First-principles data

Within PET-OMat-S (machine-learned potential), P<sub>2</sub>PdPtY<sub>2</sub> [P-6m2, no. 187] is found to have a c<sub>44</sub> of 45.70 GPa, an isotropic Poisson ratio (VRH) of 0.329, an aggregate compressional wave velocity V<sub>P</sub> of 4.790 km s⁻¹, an aggregate shear-wave velocity V<sub>S</sub> of 2.420 km s⁻¹ and a Debye temperature from elastic constants of 302.3 K.

CaGeRu<sub>3</sub>Sn [P-6m2, no. 187] was studied in HSE06 (remark: doubtful), where its c<sub>44</sub> equals 84.06 GPa, its isotropic Poisson ratio (VRH) equals 0.287, its aggregate compressional wave velocity V<sub>P</sub> equals 5.299 km s⁻¹, its aggregate shear-wave velocity V<sub>S</sub> equals 2.895 km s⁻¹ and its Debye temperature from elastic constants equals 362.8 K.

AlPtY [P-62m, no. 189] was studied in HSEsol, where its c<sub>44</sub> equals 57.31 GPa, its isotropic Poisson ratio (VRH) equals 0.346, its aggregate compressional wave velocity V<sub>P</sub> equals 4.461 km s⁻¹, its aggregate shear-wave velocity V<sub>S</sub> equals 2.162 km s⁻¹ and its Debye temperature from elastic constants equals 270.2 K.

Within PET-OMAD-S+D3(BJ) (machine-learned potential), LiCdP [R-3m] is found to have a c<sub>44</sub> of 30.14 GPa, an isotropic Poisson ratio (VRH) of 0.247, an aggregate compressional wave velocity V<sub>P</sub> of 4.785 km s⁻¹, an aggregate shear-wave velocity V<sub>S</sub> of 2.774 km s⁻¹ and a Debye temperature from elastic constants of 351.6 K.

Within MACE-MPA-0 (machine-learned potential), CuIrNi [P3m1, no. 156] is found to have a c<sub>44</sub> of 78.00 GPa, an isotropic Poisson ratio (VRH) of 0.310, an aggregate compressional wave velocity V<sub>P</sub> of 5.050 km s⁻¹, an aggregate shear-wave velocity V<sub>S</sub> of 2.648 km s⁻¹ and a Debye temperature from elastic constants of 378.1 K.

AgCo<sub>4</sub>Ta [F-43m, no. 216] was studied in PBEsol, where its c<sub>44</sub> equals 108.0 GPa, its largest atomic spin magnetic moment equals 0.828 μ_B, its isotropic Poisson ratio (VRH) equals 0.303, its aggregate compressional wave velocity V<sub>P</sub> equals 5.470 km s⁻¹, its aggregate shear-wave velocity V<sub>S</sub> equals 2.907 km s⁻¹ and its Debye temperature from elastic constants equals 420.8 K.

MoN<sub>3</sub>Nb<sub>2</sub> [P6<sub>3</sub>/mmc, no. 194] was studied in MACE-MPA-0 (machine-learned potential), where its c<sub>44</sub> equals 108.2 GPa, its isotropic Poisson ratio (VRH) equals 0.325, its aggregate compressional wave velocity V<sub>P</sub> equals 7.653 km s⁻¹, its aggregate shear-wave velocity V<sub>S</sub> equals 3.894 km s⁻¹ and its Debye temperature from elastic constants equals 590.6 K.

Within PET-OMAD-S (machine-learned potential), C<sub>3</sub>Hf<sub>3</sub>Ti<sub>2</sub>W [P3m1, no. 156] is found to have a c<sub>44</sub> of 47.09 GPa, an isotropic Poisson ratio (VRH) of 0.285, an aggregate compressional wave velocity V<sub>P</sub> of 4.785 km s⁻¹, an aggregate shear-wave velocity V<sub>S</sub> of 2.624 km s⁻¹ and a Debye temperature from elastic constants of 359.0 K.

Within MACE-MPA-0 (machine-learned potential), As<sub>2</sub>B<sub>5</sub>Ga<sub>2</sub>Sb<sub>5</sub> [R3m, no. 160] (remark: doubtful: it relaxed to a cell whose proportions differ from the given one's by over 8%) is found to have a c<sub>44</sub> of 24.77 GPa, an isotropic Poisson ratio (VRH) of 0.349, a Vickers hardness (empirical model) of 3.840 GPa, an aggregate compressional wave velocity V<sub>P</sub> of 4.360 km s⁻¹, an aggregate shear-wave velocity V<sub>S</sub> of 2.098 km s⁻¹ and a Debye temperature from elastic constants of 260.7 K.

Al<sub>2</sub>C<sub>4</sub>Ta<sub>3</sub>Ti<sub>3</sub> [P-3m1, no. 164] was studied in PET-MAD-S 1.6 (machine-learned potential), where its c<sub>44</sub> equals 143.1 GPa, its isotropic Poisson ratio (VRH) equals 0.217, its aggregate compressional wave velocity V<sub>P</sub> equals 6.204 km s⁻¹, its aggregate shear-wave velocity V<sub>S</sub> equals 3.731 km s⁻¹ and its Debye temperature from elastic constants equals 522.7 K.

Lu3GeS2 [P-3m1] was studied in PET-OMAD-S (machine-learned potential), where its c<sub>44</sub> equals 56.95 GPa, its isotropic Poisson ratio (VRH) equals 0.349, its aggregate compressional wave velocity V<sub>P</sub> equals 3.268 km s⁻¹, its aggregate shear-wave velocity V<sub>S</sub> equals 1.574 km s⁻¹ and its Debye temperature from elastic constants equals 193.3 K.

Within PET-OMAD-S (machine-learned potential), AgAlZr<sub>2</sub> [P4/mmm, no. 123] is found to have a c<sub>44</sub> of 69.35 GPa, an isotropic Poisson ratio (VRH) of 0.305, an aggregate compressional wave velocity V<sub>P</sub> of 4.809 km s⁻¹, an aggregate shear-wave velocity V<sub>S</sub> of 2.545 km s⁻¹ and a Debye temperature from elastic constants of 318.3 K.

Within PET-OMat-S (machine-learned potential), As<sub>4</sub>GeHg<sub>2</sub>Si [I-4, no. 82] is found to have a c<sub>44</sub> of 34.60 GPa, an isotropic Poisson ratio (VRH) of 0.291, an aggregate compressional wave velocity V<sub>P</sub> of 3.714 km s⁻¹, an aggregate shear-wave velocity V<sub>S</sub> of 2.017 km s⁻¹ and a Debye temperature from elastic constants of 226.6 K.

HgInSe [P-6m2, no. 187] was studied in MACE-MPA-0 (machine-learned potential), where its c<sub>44</sub> equals 2.38 GPa and its isotropic Poisson ratio (VRH) equals 0.321.

Within PET-MAD-S 1.6 (machine-learned potential), BaMg2Zn2 [I4/mmm] is found to have a c<sub>44</sub> of 21.73 GPa and an isotropic Poisson ratio (VRH) of 0.332.

Within rVV10, I<sub>6</sub>MnSr<sub>2</sub> [P-31m, no. 162] is found to have a c<sub>44</sub> of 4.59 GPa, a largest atomic spin magnetic moment of 4.551 μ_B and an isotropic Poisson ratio (VRH) of 0.309.

LaAg4Ga2 [I4/mmm] was studied in PET-OMat-S (machine-learned potential), where its c<sub>44</sub> equals 8.37 GPa, its isotropic Poisson ratio (VRH) equals 0.406, its aggregate compressional wave velocity V<sub>P</sub> equals 3.123 km s⁻¹, its aggregate shear-wave velocity V<sub>S</sub> equals 1.240 km s⁻¹ and its Debye temperature from elastic constants equals 153.9 K.

Within PET-OMAD-S (machine-learned potential), MgBeSi2P4 [I-4] is found to have a c<sub>44</sub> of 56.42 GPa, an isotropic Poisson ratio (VRH) of 0.279, an aggregate compressional wave velocity V<sub>P</sub> of 7.731 km s⁻¹, an aggregate shear-wave velocity V<sub>S</sub> of 4.278 km s⁻¹ and a Debye temperature from elastic constants of 535.7 K.

LaTaGe [P4/nmm] was studied in PET-OMat-S (machine-learned potential), where its c<sub>44</sub> equals 15.54 GPa and its isotropic Poisson ratio (VRH) equals 0.335.

MnCo5Sb [P4/mmm] was studied in r2SCAN (remark: doubtful: it relaxed to a cell whose proportions differ from the given one's by over 8%), where its c<sub>44</sub> equals 59.90 GPa and its largest atomic spin magnetic moment equals 3.451 μ_B.

Within PBEsol, Ag<sub>3</sub>NaSe<sub>4</sub>Zr [P-43m, no. 215] is found to have a c<sub>44</sub> of 6.89 GPa, an isotropic Poisson ratio (VRH) of 0.370, an aggregate compressional wave velocity V<sub>P</sub> of 3.099 km s⁻¹, an aggregate shear-wave velocity V<sub>S</sub> of 1.407 km s⁻¹ and a Debye temperature from elastic constants of 157.8 K.

Within PET-MAD-S 1.6 (machine-learned potential), Al<sub>3</sub>N<sub>6</sub>Sc<sub>2</sub>Y [P3m1, no. 156] is found to have a c<sub>44</sub> of 148.7 GPa, an isotropic Poisson ratio (VRH) of 0.210, an aggregate compressional wave velocity V<sub>P</sub> of 9.371 km s⁻¹, an aggregate shear-wave velocity V<sub>S</sub> of 5.678 km s⁻¹ and a Debye temperature from elastic constants of 859.0 K.

Within PBEsol, MoTa<sub>2</sub>W [F-43m, no. 216] is found to have a c<sub>44</sub> of 69.65 GPa, an isotropic Poisson ratio (VRH) of 0.356, an aggregate compressional wave velocity V<sub>P</sub> of 4.739 km s⁻¹, an aggregate shear-wave velocity V<sub>S</sub> of 2.241 km s⁻¹ and a Debye temperature from elastic constants of 295.4 K.

Cd<sub>4</sub>MgTe<sub>5</sub> [I-4, no. 82] was studied in PET-OMat-S (machine-learned potential), where its c<sub>44</sub> equals 17.82 GPa, its Γ-point frequency of the computational cell's topmost phonon branch equals 231.7 1/cm, its isotropic Poisson ratio (VRH) equals 0.339, its aggregate compressional wave velocity V<sub>P</sub> equals 3.165 km s⁻¹, its aggregate shear-wave velocity V<sub>S</sub> equals 1.561 km s⁻¹ and its Debye temperature from elastic constants equals 158.1 K.